Calculated properties

| formula | space group | method | RMS atomic displacement (Zr, a axis, 298 K) [Å] | root mean square displacement (RMSD) of Zr along the crystallographic b axis at 298 K [Å] | r.m.s. amplitude of thermal vibration of Zr along the c-axis at T = 298 K [Å] | RMS atomic displacement (N, a axis, 298 K) [Å] | root mean square displacement (RMSD) of N along the crystallographic b axis at 298 K [Å] | r.m.s. amplitude of thermal vibration of N along the c-axis at T = 298 K [Å] |
|---|---|---|---|---|---|---|---|---|
| ZrHf$_{2}$Ca$_{3}$N$_{6}$ | C2/m, no. 12 | r²SCAN | 0.058 | 0.059 | 0.058 | 0.065 | 0.065 | 0.064 |